Computed values

## the aqueous cleavage of the Si-O bond of SiF3-OSiH3 (a cluster model of SiO2) by HF2⁻, 4 further explicit waters, etchant at 1 mol/L, an alternative to the lowest path found, associative path
ωB97M-V/SMD//B3LYP-D4 results
remark: this method missed its lab check
overall free-energy barrier ΔG‡ (25 °C, largest climb from the reactants or any earlier minimum): 27.7 kJ/mol

## Ga-site vacancy close to the interface of SiO2 on the polar Al0.25Ga0.75N faces, 3.9 Å into the Al0.25Ga0.75N from interface 2, the N face, (000-1), of Al0.25Ga0.75N against SiO2, at a site bonded to 4 N, Fermi level at the VBM of Al0.25Ga0.75N, against α-Ga
r2SCAN results
remark: one site in one model; not checked against measurements
formation energy of the defect with charge q = 0: 7.42 eV
formation energy of the defect with charge q = -1: 8.44 eV

## reaction step RuCl4* + Al(N(CH3)2)3* → RuCl3* + Al(N(CH3)2)3Cl* on RuAl(110) with both Al and Ru in the terminating layer
rev-vdW-DF2 results
remark: further bonds break past the saddle
breaking Ru-Cl bond distance at the TS: 3.56 Å
Al···Cl distance in the TS geometry (bond making): 2.58 Å
magnitude of the TS imaginary frequency with the slab atoms held fixed: 56 cm^-1
net Bader charge of the adsorbate at the transition state: -1.92 e
ZPE correction to the forward barrier: 0.03 eV

## anatase TiO2(001) hydroxylated to 4.7 terminal OH groups/nm², O atom (bonded to H and C, and to Ti of the surface) of intact adsorbed EtOH, 0.78 nm⁻² coverage
HSE06 ΔSCF on r2SCAN+rVV10 geometries results
remark: the real surface's full reconstruction is left out
O 1s binding energy (referenced to the vacuum level of the adsorbate-free surface, calibrated to one measured line): 539.27 eV
oxygen 1s core-electron binding energy shift (ΔCEBE) from the same level in the substrate: 3.51 eV

## wurtzite ZnO (space group P63mc), Ag on Zn's site next to N on O's site, charge -1, spin 1/2, about C3v symmetry, nucleus: O with 4 Zn at 1.98 Å, 5.41 Å from the atom with the most spin
DD-PBE0 on HSE06 geometries results
isotropic hyperfine interaction with the oxygen-17 nucleus: -1.80 MHz
uniaxial hyperfine constant b of the oxygen-17 nucleus (A∥ = a + 2b): -0.21 MHz
¹⁷O quadrupolar coupling constant CQ: 0.14 MHz
spin density integrated over the atom's Voronoi cell: 0.002 electrons

## gas-phase ion-pair formation e⁻ + Ni(CO)(PH3) → Ni(PH3)⁻ (as loosely held pieces) + CO⁺ + e⁻
r2SCAN-D4//ωB97X-D3(BJ) results
remark: not checked against measurements; the double hybrid and the other functionals disagree; another form is lower in this method
thermodynamic threshold energy at 0 K: 16.31 eV

## AlCpCl2 adsorbed on Al-terminated D023-ZrAl3(110)
detailed balance with unit sticking on optB88-vdW//rev-vdW-DF2 results
remark: the same calculation in rev-vdW-DF2 missed its lab check on binding energies
log10 of the desorption rate constant in s⁻¹ at 200 °C: -6.7
log10 of the desorption rate constant in s⁻¹ at 300 °C: -2.5
log10 of the desorption rate constant in s⁻¹ at 400 °C: 0.4

## reconstructed amorphous InGaZnO4 with OH, plus 3.4 HF per nm², recoil ejection of Zn from the surface, surface-normal outward recoil, Zn with 3 Zn-O / 1 Zn-F bonds to the surface, 1.29 Å below the topmost atom, lateral cell 1.16 nm², 0 K
HSE06 on r2SCAN geometries results
remark: not checked against measurements; a learned potential made the glass
rigid dissociation energy for loss of neutral Zn (no atoms relaxed): 8.88 eV

## (0001) surface of AlN with three fluorine atoms for every four outermost aluminum atoms, surface F atom (bonded to Al, and to Zn of the adsorbate; 0.1 Å below the adsorbate-free surface's top heavy atom; one of 3 alike) beside reacted ZnEt2 (split into C2H5Zn (on F) and C2H5 (on Al)), 1.00 nm⁻² coverage
r2SCAN+rVV10 results
remark: the slab has an unscreened polarization field; other products may be lower
F-Al bond distance: 1.70 Å
fluorine–zinc bond distance to the adsorbate: 2.13 Å

## aniline adsorbed on Ge(110), with one H on each top Ge atom, adsorbed as the whole molecule, 0.74 per square nanometre
r2SCAN+rVV10 results
Q_Bader(adsorbate), net: 0.02 e
vacuum level shift upon adsorption: 0.14 eV

## hafnium dioxide (space group Pca21, No. 29), Si_Hf defect, total magnetization (μB): 1 for q = +1, 0 for q = 0
DD-r2SCAN results
remark: from an extrapolated curve; such values missed their lab check
reorganization energy in charge state +1, from the optimized geometry of charge state 0: 1.68 eV
Huang–Rhys factor in charge state +1, starting from the geometry of charge state 0: 49

## aqueous [Ru(C6H4O2)3]³⁻, octahedral, doublet, ligand bound by 6 phenolic O; ligand, in any protonation state: catecholate
ωB97M-V/SMD//B3LYP-D4 with no outer waters results
lowest Wiberg bond order from Ru to the ligand's phenolic O: 0.36
highest Wiberg bond order from Ru to the ligand's phenolic O: 0.45

## palladium diffusion in the Cu lattice
r2SCAN results
remark: this method missed its lab check
Ea (diffusion, incl. any defect formation): 2.07 eV

## hexagonal lanthanum(III) oxide (space group P-3m1, No. 164), vanadium substitutional on lanthanum, μ_tot(q = -1) = 3 μB, μ_tot(q = -2) = 4 μB, q = -2 in a metastable atomic configuration
HISS results
mass-weighted displacement ΔQ between charge states -1 and -2: 3.12 amu^½ Å
maximum atomic displacement between charge states -1 and -2: 0.12 Å

## an O vacancy near the interface of HfO2/SiO2 on Si0.75Ge0.25(001) strained to Si, 2.6 Å into the amorphous SiO2 from interface 1, the upper (001) face of Si0.75Ge0.25 against SiO2, total charge 0, reaction: among the atoms of Si-Si + HF, a step that breaks F-H and forms Hf-O, O-Hf, Si-H and Si-F
RPBE results
remark: one path at one site in one model; the reactants have a lower arrangement; not checked against measurements
energy of the initial state with respect to the neutral site plus free HF: 0.93 eV

## zinc-blende GaP (space group F-43m), N on P's site next to Si on Ga's site, in its lowest form at each charge
r2SCAN results
remark: the pair may not be bound; not checked against measurements
(0/+) donor level above the valence band: 1.39 eV
pressure derivative of the (+1/0) level position above the valence-band maximum: 8 meV/GPa
pressure coefficient of the (+1/0) transition level relative to the conduction band, as depth below the CBM: -27 meV/GPa

## regular Al–O bond near the a-Al2O3/monolayer WSe2 interface, 1.8 Å into the amorphous Al2O3 from interface 1, total charge 0, reaction: among the atoms of Al-O + H2, a step that breaks Al-O and H-H and forms Al-H, Al-O and O-H
HSE06+D3(BJ) results
remark: one path at one site in one model; an end point may not be fully relaxed; not checked against measurements
energy of the initial state with respect to the neutral site plus free H2: 0.52 eV

## Ga2O3 with an amorphous structure, O atom (neighbours Ga at 1.83 Å (which has 5 O), Ga at 1.83 Å (4 O), Ga at 1.93 Å (4 O); 2.93 Å from the defect) at an O vacancy holding one H (charge 0; as H on metal; the missing O was bonded to 3 Ga; nearest metals Ga at 1.6 Å, Ga at 1.8 Å, Ga at 2.3 Å, Ga at 3.3 Å and Ga at 3.7 Å)
HSE06 on r2SCAN geometries results
remark: not checked against measurements; a learned potential made the glass; this form is never the stable one in HSE06
oxygen-17 isotropic hyperfine coupling (HFC): -102 MHz
¹⁷O hyperfine tensor eigenvalue closest to zero: -93.0 MHz
oxygen-17 principal hyperfine parameter A of intermediate magnitude: -94.0 MHz
¹⁷O hyperfine coupling Azz (largest-magnitude principal value): -118 MHz

## TiN(111), with a full layer of O in the places of the next N, band of the skeletal bend at Ti bonded to three N and three O (mixed with the motion of the slab's own bonds; 5 modes per cell), 0.9 nm² cell
r2SCAN+rVV10 results
remark: not checked against measurements; an idealized termination; less sure, as it couples to atoms that were held
IIR per cell (E ⊥ surface): 0.0 km/mol

## a-In-Zn-O (cation ratio In:Zn = 2:1), In atom (bonded to 5 O at 2.04 to 2.24 Å), melt-quench model no. 4, without defects
r2SCAN results
remark: such values missed their lab check, which had only other elements; a learned potential made the glass; the sign means little, as η is near 1
indium-115 quadrupolar coupling C_Q: -235 MHz
electric field gradient asymmetry parameter: 0.96

## S diffusion along the coincidence interface of Cu(111) with Al-terminated wurtzite AlN(0001), periodic interface cell with 13:9 surface cells, 13.9° between the lattices, AlN strain -2.2% × -2.2%
RPBE results
remark: the same calculation in r2SCAN missed its lab check; an idealized interface
ΔE_seg (reference: most stable solute site in bulk Cu, negative = segregation favored): -1.22 eV

## bare Ir(111), band of the bend of CH bonded to two C and Ir (mixed with the C-C stretch of CH bonded to two C and Ir; the 2nd highest in wavenumber of 5 such; 2 modes per cell) at the reacting site before the step C5H5* + H* → CpH (earlier: CpH dissociates at a bond to H), 1.0 nm² cell
PBEsol results
remark: such values missed their lab check in r2SCAN+rVV10
mean harmonic wavenumber weighted by IR intensity: 1225 cm^-1

## uncovered (111) face of rhodium, O atom (bonded to 3 Rh of the surface) of the adsorbed product of the step OMe* → O* + CH3* (earlier: OMe is adsorbed alone), 1.01 nm⁻² coverage
r2SCAN ΔSCF on r2SCAN+rVV10 geometries results
remark: not checked against measurements; the product may have lower forms
core-level O 1s binding-energy shift (relative to O bonded to H and C in gaseous MeOH, after adding the adsorbate-free surface's work function): -4.22 eV
initial-state part of the O 1s shift (relative to O bonded to H and C in gaseous MeOH, after adding the adsorbate-free surface's work function): 1.84 eV
final-state (screening) part of the O 1s shift (relative to O bonded to H and C in gaseous MeOH, after adding the adsorbate-free surface's work function): -6.06 eV

## polar orthorhombic (Pca21) HfO2 with Er on 6.25% of the cation sites and compensating vacancies on 1.56% of the O sites, in-plane cell vectors of the polar phase's (111) plane scaled by 0% biaxial strain, own orientation of lowest energy, one special quasi-random Hf30Er2O63 cell
PBEsol results
remark: not checked against measurements
min(apc, bpc, cpc): 5.033 Å
length of the middle pseudocubic axis: 5.076 Å
longest edge of the pseudocubic cell: 5.235 Å

## a-Ga-Zn-O (cation ratio Ga:Zn = 1:5), Zn atom (bonded to 3 O; to 4 O without the defect; 1.61 Å from the defect) at an O vacancy (charge 0; the missing O was bonded to 4 Zn; nearest metals Zn at 1.6 Å, Zn at 1.7 Å, Zn at 1.7 Å, Zn at 2.0 Å and Zn at 3.1 Å)
r2SCAN results
remark: such values missed their lab check; a learned potential made the glass
zinc-67 quadrupolar coupling C_Q: 28.2 MHz
electric field gradient asymmetry parameter: 0.19

## OH-covered a-SiO2 with 4.1 OH sites per nm², reaction O-H* + SiH3(NiPr2) → O-SiH2(NiPr2)* + H2 (first ligand exchange), simulation cell of area 1.45 nm²
rev-vdW-DF2//r2SCAN+rVV10 results
remark: not checked against measurements; one patch of a glass that a learned potential made
ΔE_ads of the pre-reaction complex (negative when bound): -1.14 eV

## RuSi (space group Pm-3m), Ir migration by the vacancy mechanism, on Ru's site, paired with a vacancy of Ru, rich limits set by the pure elements or spontaneous vacancies, ignoring other compounds
RPBE on r2SCAN geometries results
remark: the same calculation in r2SCAN missed its lab check; an upper bound; diffusion in real samples may be far faster
Q with thermal equilibrium vacancies (Ru-rich limit): 4.63 eV
Q with thermal equilibrium vacancies (Si-rich limit): 4.16 eV

## ScAl (space group Pm-3m, No. 221), isolated 0.48 nm thick (110) slab, 2-monolayer film, J ∥ [001], 300 K
r2SCAN results
remark: not checked against measurements
conductance per unit width in the ballistic limit (Fermi energy shifted by -0.2 eV): 2.78 G₀/nm
conductance per unit width in the ballistic limit (Fermi energy shifted by -0.1 eV): 3.21 G₀/nm
conductance per unit width in the ballistic limit (Fermi energy shifted by +0.1 eV): 4.13 G₀/nm
conductance per unit width in the ballistic limit (Fermi energy shifted by +0.2 eV): 3.89 G₀/nm

## tungsten disilicide (space group I4/mmm, No. 139), vacancy-mediated migration of beryllium, substitutional on the Si site, paired with V_Si
PBEsol on r2SCAN geometries results
remark: not checked against measurements; activation energies built on it missed their lab check
migration energy in the (001) plane: 0.70 eV
upper-bound activation energy for migration in three dimensions: 1.52 eV
energy of the highest solute–vacancy exchange transition state above the lowest-energy solute–vacancy pair: 0.70 eV

## adsorbate-free ZrN(100), ordered monolayer of the carboxylic acid C5H10O2 (R-COOH → RCOO* + ½ H2, R = butyl), coverage 4.77 molecules nm⁻², 1 per surface cell
BEEF-vdW on rev-vdW-DF2 geometries results
remark: this kind of calculation missed its lab check; such changes were mostly too negative
work-function modification Δϕ due to the coating: 0.24 eV

## gas-phase reaction [Ag(iPr-amd)]2 → 2 Ag(iPr-amd), iPr-amd: N,N'-diisopropylacetamidinato
a collision-limit estimate on ωB97M-V//PBE0-D3(BJ) results
remark: not checked against measurements
log10(k∞,max/s⁻¹) at 200 °C: -11.0
log10(k∞,max/s⁻¹) at 300 °C: -5.3
log10(k∞,max/s⁻¹) at 400 °C: -1.4

## aqueous scission of the Si-Si bond in Si(OH)F-Si by HF2⁻ together with NH4⁺ on the edge of a 10-atom silicon cage terminated with H, a cluster model of Si (100), 1 M pre-complexed etchant, +3 explicit H2O, associative route
LC-ωPBE-D3(BJ)/SMD//B3LYP-D4 results
remark: this method missed its lab check; the change with temperature is unreliable
decadic logarithm of the Eyring–Polanyi rate per bond in s⁻¹ at 80 °C with the pre-formed etchant complex at 1 mol dm⁻³: 1.4